Simulation summary

[HSE] Cs2SrSiO4 (Pca21): calculated least direct gap = 5.24 eV
[r2SCAN+U] Fe13O20 (P21/c): calculated least direct gap = 0.52 eV
[HSE] Ag3NaGe2O6 (C2/m, monoclinic): calculated least direct gap = 1.79 eV, calculated band gap with spin-orbit coupling = 1.79 eV
[HSE] BeHgF4 (Cmcm, orthorhombic): calculated least direct gap = 4.94 eV, calculated band gap with spin-orbit coupling = 4.41 eV
[HSE] BiKTeS (P2_1/m, monoclinic): calculated least direct gap = 2.18 eV, calculated band gap with spin-orbit coupling = 1.01 eV
[HSE] ordered Ge0.5Si0.5 (R-3m, rhombohedral): calculated least direct gap = 1.31 eV, calculated band gap with spin-orbit coupling = 0.75 eV [lab value: Ge0.5Si0.5 (alloy, amorphous): optical gap 1.45 eV (film, hydrogenated a-Si,Ge:H, about 50 at.% Ge, glow discharge, Tauc plot)]
[HSE] Al3Ga3Au4Ag2O12 (C2/m, monoclinic): calculated least direct gap = 1.98 eV, calculated band gap with spin-orbit coupling = 1.87 eV, energy above competing phases = 12 meV/atom
[r²SCAN] NaBiTe2 (R-3m): calculated least direct gap = 1.66 eV